We ran HSE06 on Tl$_{2}$CrI$_{6}$ (space group Fm$\bar{3}$m, #225) and found that its calculated band gap is 0.0 eV.
We ran r2SCAN shifted to the HSE06 gap on RaAmF5 (space group C2/c) and found that its n(0) is 1.57, its high-frequency dielectric constant is 2.46, its real part of the complex refractive index at 589 nm is 1.58, its birefringence Δn at long wavelengths is 0.012, its birefringence (λ = 589 nm) is 0.013 and its ν$_{d}$ is 83.
We ran r2SCAN+U on Fr$_{2}$KMnF$_{6}$ (space group I4/mmm, #139) and found that its Mn spin moment magnitude (with SOC) is 3.31 μB and its net spin magnetisation including spin-orbit coupling is 4.00 μB per formula unit.
We ran r2SCAN on NiAs-type CuSn (space group P63/mmc) and found that its imaginary part of the interband dielectric function at 0.5 eV is 43, its imaginary part of the interband dielectric function at 0.75 eV is 47, its imaginary part of the interband dielectric function at 1 eV is 39, its imaginary part of the interband dielectric function at 1.25 eV is 33, its imaginary part of the interband dielectric function at 1.5 eV is 33 and its imaginary part of the interband dielectric function at 2 eV is 27.
We ran r2SCAN on ScMg$_{2}$Bi (space group P4/mmm, #123) and found that its free-carrier plasma frequency is 5.24 eV, its square root of the mean-square Fermi velocity is 5.89 ×10⁵ m/s, its λ × ρ$_{0}$ is 11.5 ×10⁻¹⁶ Ω m², its ħω_p,min is 5.01 eV, its max. plasma freq. is 5.36 eV and its ρ$_{0λ}$ along the best axis is 11.2 ×10⁻¹⁶ Ω m².
We ran r2SCAN+rVV10 on C$_{30}$H$_{28}$CuN$_{8}$O$_{6}$S$_{2}$ (space group P$\bar{1}$, #2) and found that its B/G ratio is 2.96, its longitudinal wave velocity is 3.35 km/s, its transverse elastic wave velocity v$_{t}$ is 1.62 km/s, its Debye-averaged speed of sound is 1.82 km/s, its T$_{D}$ is 251 K and its lower limit of lattice thermal conductivity is 0.79 W m⁻¹ K⁻¹.
When Ba$_{2}$MgIn$_{4}$Sn$_{3}$ (space group P$\bar{4}$m2, #115) is calculated with r2SCAN, the occupation n_5s per Sn atom is 1.4, the Sn 5s-band center vs. E$_{F}$ (occupied states) is -7.67 eV, the occupation n_5p per Sn atom is 3.0 and the Sn 5p-band center vs. E$_{F}$ (occupied states) is -3.10 eV.
When Li$_{4}$RhSiO$_{6}$ (space group C2, #5) is calculated with r2SCAN, the occupation n_4d per Rh atom is 7.0, the normalized first moment of the occupied Rh 4d projected density of states about the VBM is -3.39 eV, the occupation n_3p per Si atom is 0.8, the normalized first moment of the occupied Si 3p projected density of states about the VBM is -5.89 eV, the occupation n_2p per O atom is 5.1 and the normalized first moment of the occupied O 2p projected density of states about the VBM is -3.78 eV.